Simulation summary

gaseous NbO2F (name: fluorodioxoniobium) was studied in binary-encounter-Bethe (BEB) theory on Hartree-Fock orbitals with an ωB97M-V threshold (remark: not checked against measurements; Hartree-Fock's electronic state may differ from DFT's), where its peak total electron-impact ionisation cross-section equals 7.47 Å² and its electron energy at the ionization cross section maximum equals 101 eV.
gaseous CoI(CO)2 (name: dicarbonyliodocobalt) was studied in binary-encounter-Bethe (BEB) theory on Hartree-Fock orbitals with an ωB97M-V threshold (remark: not checked against measurements; its ionization threshold is unsure; Hartree-Fock's electronic state may differ from DFT's), where its peak total electron-impact ionisation cross-section equals 12.7 Å² and its electron energy at the ionization cross section maximum equals 76 eV.
gaseous Si2H6 (name: disilane) was studied in binary-encounter-Bethe (BEB) theory on Hartree-Fock orbitals with an ωB97M-V threshold (remark: not checked against measurements), where its peak total electron-impact ionisation cross-section equals 8.89 Å² and its electron energy at the ionization cross section maximum equals 60 eV.
Within binary-encounter-Bethe (BEB) theory on Hartree-Fock orbitals with an ωB97M-V threshold, gaseous W(OMe)2 (name: dimethoxotungsten) (remark: not checked against measurements; Hartree-Fock's electronic state may differ from DFT's; a ground state's spin is unsure) is found to have a peak total electron-impact ionisation cross-section of 13.8 Å² and an electron energy at the ionization cross section maximum of 76 eV.
gaseous InMe(NHMe) (name: methyl(methylamido)indium) was studied in binary-encounter-Bethe (BEB) theory on Hartree-Fock orbitals with an ωB97M-V threshold (remark: not checked against measurements), where its peak total electron-impact ionisation cross-section equals 12.7 Å² and its electron energy at the ionization cross section maximum equals 74 eV.
gaseous tBuI (name: tert-butyl iodide) was studied in binary-encounter-Bethe (BEB) theory on Hartree-Fock orbitals with an ωB97M-V threshold (remark: not checked against measurements), where its peak total electron-impact ionisation cross-section equals 16.1 Å² and its electron energy at the ionization cross section maximum equals 66 eV.
gaseous WSF4 (name: tetrafluorosulfidotungsten) was studied in binary-encounter-Bethe (BEB) theory on Hartree-Fock orbitals with an ωB97M-V threshold (remark: not checked against measurements; Hartree-Fock's electronic state may differ from DFT's), where its peak total electron-impact ionisation cross-section equals 9.95 Å² and its electron energy at the ionization cross section maximum equals 102 eV.
Within binary-encounter-Bethe (BEB) theory on Hartree-Fock orbitals with an ωB97M-V threshold, gaseous Mo(acac) (name: (acetylacetonato)molybdenum) (remark: not checked against measurements; Hartree-Fock's electronic state may differ from DFT's; a ground state's spin is unsure) is found to have a peak total electron-impact ionisation cross-section of 18.9 Å² and an electron energy at the ionization cross section maximum of 77 eV.
Within binary-encounter-Bethe (BEB) theory on Hartree-Fock orbitals with an ωB97M-V threshold, gaseous RuOF2 (name: difluorooxoruthenium) (remark: not checked against measurements; Hartree-Fock's electronic state may differ from DFT's) is found to have a peak total electron-impact ionisation cross-section of 7.09 Å² and an electron energy at the ionization cross section maximum of 112 eV.
gaseous TeH(OSiMe3) (name: hydrido(trimethylsiloxo)tellurium) was studied in binary-encounter-Bethe (BEB) theory on Hartree-Fock orbitals with an ωB97M-V threshold (remark: not checked against measurements), where its peak total electron-impact ionisation cross-section equals 18.1 Å² and its electron energy at the ionization cross section maximum equals 70 eV.
gaseous Mo(CO)5(PH3) (name: pentacarbonyl(phosphine)molybdenum) was studied in binary-encounter-Bethe (BEB) theory on Hartree-Fock orbitals with an ωB97M-V threshold (remark: not checked against measurements; Hartree-Fock's electronic state may differ from DFT's), where its peak total electron-impact ionisation cross-section equals 22.7 Å² and its electron energy at the ionization cross section maximum equals 84 eV.
Within binary-encounter-Bethe (BEB) theory on Hartree-Fock orbitals with an ωB97M-V threshold, gaseous Bi(NMe2) (name: (dimethylamido)bismuth) (remark: not checked against measurements; its ionization threshold is unsure; a ground state's spin is unsure) is found to have a peak total electron-impact ionisation cross-section of 12.8 Å² and an electron energy at the ionization cross section maximum of 64 eV.
gaseous NbF2 (name: niobium difluoride) was studied in binary-encounter-Bethe (BEB) theory on Hartree-Fock orbitals with an ωB97M-V threshold (remark: not checked against measurements; Hartree-Fock's electronic state may differ from DFT's), where its peak total electron-impact ionisation cross-section equals 6.33 Å² and its electron energy at the ionization cross section maximum equals 94 eV.
Within binary-encounter-Bethe (BEB) theory on Hartree-Fock orbitals with an ωB97M-V threshold, gaseous Zr(OiPr)2 (name: diisopropoxozirconium) (remark: not checked against measurements; Hartree-Fock's electronic state may differ from DFT's; a ground state's spin is unsure; spin-contaminated) is found to have a peak total electron-impact ionisation cross-section of 24.0 Å² and an electron energy at the ionization cross section maximum of 74 eV.
gaseous ZnEt(OSiMe3) (name: ethyl(trimethylsiloxo)zinc) was studied in binary-encounter-Bethe (BEB) theory on Hartree-Fock orbitals with an ωB97M-V threshold (remark: not checked against measurements), where its peak total electron-impact ionisation cross-section equals 21.1 Å² and its electron energy at the ionization cross section maximum equals 78 eV.
gaseous SnCl3(OAc) (name: (acetato)trichlorotin) was studied in binary-encounter-Bethe (BEB) theory on Hartree-Fock orbitals with an ωB97M-V threshold (remark: not checked against measurements), where its peak total electron-impact ionisation cross-section equals 18.2 Å² and its electron energy at the ionization cross section maximum equals 78 eV.